{"compound": "AgSe3I", "space_group": "Pmna", "method": "r²SCAN+rVV10", "phonon free energy at 50 K [meV atom⁻¹]": 19, "phonon free energy at 100 K [meV atom⁻¹]": 10, "phonon free energy at 200 K [meV atom⁻¹]": -21, "phonon free energy at 298 K [meV atom⁻¹]": -64, "phonon free energy at 600 K [meV atom⁻¹]": -239, "phonon free energy at 1000 K [meV atom⁻¹]": -530}
{"compound": "AgMnF6", "space_group": "P-1, No. 2", "method": "r²SCAN+U", "formation enthalpy [eV atom⁻¹]": -2.08}
{"compound": "Ge3As2Se6", "space_group": "R-3m", "method": "HSE06 with spin–orbit coupling", "intrinsic thermopower at 300 K with a scattering rate proportional to the density of states [μV/K]": 343, "intrinsic thermopower at 600 K with a scattering rate proportional to the density of states [μV/K]": 225, "intrinsic thermopower at 900 K with a scattering rate proportional to the density of states [μV/K]": 126}
{"compound": "LaMgCuP2", "space_group": "P3m1, No. 156", "method": "r2SCAN meta-GGA", "total (electronic + ionic) dielectric constant": 20.1}